Computed values

TaVSi [P-62m]
functional: r2SCAN
shear modulus G: 127 GPa
E-modulus: 316 GPa

AuK2Br4 [No. 10]
functional: r²SCAN+rVV10
average volume per atom: 33.2 Å³ per atom